DFT results

solid-state Fe₃(CO)₉S₂, molecular crystal, space group P1̄, Z = 2 in the primitive cell; rev-vdW-DF2; minimum intermolecular Fe–O distance: 3.85 angstrom